* Pd2Lu (P6422): r²SCAN magnetic moment per atom 0.00 Bohr magnetons per atom
* MoVLiO6 (Cm): r2SCAN+rVV10 magnetic moment per atom 0.00 Bohr magnetons per atom
* Cu2Y2O5 (I41/amd): r²SCAN magnetic moment per atom 0.00 Bohr magnetons per atom
* ThPtO (P4/nmm): r²SCAN magnetic moment per atom 0.00 Bohr magnetons per atom